{"compound": "La2CuBr", "space_group": "R-3m", "method": "DFT (r2SCAN)", "magnetization M [μB per atom]": 0.12}
{"compound": "TaNbS4", "space_group": "P-6m2", "method": "r²SCAN+rVV10", "mean atomic volume [Å³/atom]": 19.5}
{"compound": "KWOF5", "space_group": "Cm", "method": "r²SCAN+rVV10", "computed VBM–CBM gap [eV]": 4.61}
{"compound": "Li2Eu2BiSb", "space_group": "P21/m", "method": "DFT (r2SCAN)", "shear elastic modulus [GPa]": 28.7, "tensile modulus [GPa]": 68}
{"compound": "K2NiVF6", "space_group": "Fm-3m", "method": "r²SCAN+U", "computed VBM–CBM gap [eV]": 1.76}
{"compound": "KTcO(PO4)", "space_group": "C2/m", "system": "NSP calculation", "method": "DFT (r2SCAN)", "ΔH_f [eV/atom]": -2.11}
{"compound": "Cs5Cu4O9", "space_group": "Immm", "method": "DFT (r2SCAN)", "mean atomic volume [Å³/atom]": 22.7}
{"compound": "Rb2Mn2O3(SeO3)2", "space_group": "R3m", "method": "PBE+U", "mean atomic volume [Å³/atom]": 15.6}